{"formula": "NaCu3O2", "sg": "P-3m1", "xc": "r²SCAN", "volume [Å³ per atom]": 15.2}
{"formula": "trigonal Ag2PbS2", "sg": "P-3m1, trigonal", "xc": "r²SCAN", "mean electron effective mass [electron masses]": 0.19}
{"formula": "trigonal Au2MgYZn2", "sg": "P-3m1, trigonal", "xc": "HSE12", "computed band gap [eV]": 0.00}
{"formula": "rhombohedral RbRhS2", "sg": "R-3m, rhombohedral", "xc": "r²SCANh", "computed band gap [eV]": 2.00}